DFT results

Task: estimate the DFT-HSE06 result for ordered Si$_{4}$Sn$_{2.5}$Ge$_{0.5}$C (space group I-42m) (remark: doubtful: it includes the strain energy of another functional's geometry).
Answer: excess enthalpy over a mechanical mixture of P-4m2 Si$_{4}$CGe$_{3}$ and P-4m2 Si$_{4}$CSn$_{3}$ 14.20 meV per atom